DFT results

(10-11) CoPdSb2 surface (P-3m1, No. 164), terminated by a half-occupied layer of Co over Sb
functional: r²SCAN
Co magnetic moment (topmost sites, within atomic spheres): 1.83 μB

(100) Bi3FeO7 surface (P21, No. 4), terminated by 2 Bi over O
functional: r²SCAN+U
Fe magnetic moment (topmost sites, within atomic spheres): 3.80 μB

(10-14) FeIn(BO3)2 surface (R-3, No. 148), terminated by O over O and FeInB2O2
functional: r²SCAN+U
Fe magnetic moment (topmost sites, within atomic spheres): 3.90 μB

(001) perovskite YFeO3 surface, terminated by 2 O over O
functional: r²SCAN+U
Fe magnetic moment (topmost sites, within atomic spheres): 3.79 μB

(0001) GdCuGe surface (P63/mmc, No. 194), terminated by a half-occupied layer of Gd over CuGe
functional: r²SCAN
Gd magnetic moment (topmost sites, within atomic spheres): 7.11 μB

(100) NiV2O6 surface (C2/c, No. 15), terminated by 2 O over V and O
functional: r²SCAN+U
Ni magnetic moment (topmost sites, within atomic spheres): 1.67 μB

Zr4Co2In4Sn (P2/m), (100) surface, ending in half a plane of Sn over In
functional: r²SCAN
Co magnetic moment (topmost sites, within atomic spheres): 1.10 μB

Co8Pt3 (C2/m), (31-2) surface, ending in Co8Pt3 over Co8Pt3
functional: r²SCAN
Co magnetic moment (topmost sites, within atomic spheres): 2.10 μB
Pt magnetic moment (topmost sites, within atomic spheres): 0.36 μB

(001) Eu2PdH4 surface (Pnma, No. 62), terminated by EuPdH over H
functional: r²SCAN
Eu magnetic moment (topmost sites, within atomic spheres): 6.80 μB

(110) pyrite-type RuO2 surface, terminated by O over Ru2O2
functional: r²SCAN
Ru magnetic moment (topmost sites, within atomic spheres): 0.56 μB

(010) ZnNi4O5 surface (C2/m, No. 12), terminated by ZnNi4O5 over ZnNi4O5
functional: r²SCAN+U
Ni magnetic moment (topmost sites, within atomic spheres): 1.60 μB

Bi12NiO20 (I23), (110) surface, ending in half a plane of Bi over 3 O
functional: r²SCAN
O magnetic moment (topmost sites, within atomic spheres): 0.02 μB
Ni magnetic moment (topmost sites, within atomic spheres): 1.92 μB

Na2TiCl4 (Pbam), (110) surface, ending in Na over Cl
functional: r²SCAN+U
Ti magnetic moment (topmost sites, within atomic spheres): 1.56 μB

(0001) TaCo3 surface (R-3m, No. 166), terminated by Ta over 3 Co
functional: r²SCAN
Co magnetic moment (topmost sites, within atomic spheres): 1.43 μB

(110) BaVO3 surface (Pm-3m, No. 221), terminated by a half-occupied layer of O over BaVO
functional: r²SCAN
V magnetic moment (topmost sites, within atomic spheres): 0.40 μB

(100) Mo2FeB2 surface (P4/mbm, No. 127), terminated by a half-occupied layer of Fe over B
functional: r²SCAN
Fe magnetic moment (topmost sites, within atomic spheres): 3.04 μB

(0001) V3S4 surface (P63/m, No. 176), terminated by V3S4 over V3S4
functional: r²SCAN
V magnetic moment (topmost sites, within atomic spheres): 1.49 μB

UAs2 (P4/nmm), (100) surface, ending in UAs2 over UAs2
functional: r²SCAN
U magnetic moment (topmost sites, within atomic spheres): 2.10 μB

(10-10) La3FeGaS7 surface (P63, No. 173), terminated by a half-occupied layer of Fe over 2 S
functional: r²SCAN
Fe magnetic moment (topmost sites, within atomic spheres): 3.09 μB

(001) TiCuIn surface (Cmcm, No. 63), terminated by TiCuIn over TiCuIn
functional: r²SCAN
Ti magnetic moment (topmost sites, within atomic spheres): 0.99 μB

(10-3) VS3 surface (P21/m, No. 11), terminated by S (out of VS) over S, S, V (out of VS) and VS
functional: r²SCAN+rVV10
V magnetic moment (topmost sites, within atomic spheres): 1.04 μB

(12-1) Y2Co3Si5 surface (C2/c, No. 15), terminated by Y2Co3Si5 over Y2Co3Si5
functional: r²SCAN
Co magnetic moment (topmost sites, within atomic spheres): 1.00 μB

(10-2) Na4Fe2O5 surface (P21/c, No. 14), terminated by O over Na2FeO
functional: r²SCAN+U
Fe magnetic moment (topmost sites, within atomic spheres): 3.47 μB

(10-1) Mg2NiO3 surface (C2/m, No. 12), terminated by Mg2NiO3 over Mg2NiO3
functional: r²SCAN+U
Ni magnetic moment (topmost sites, within atomic spheres): 1.68 μB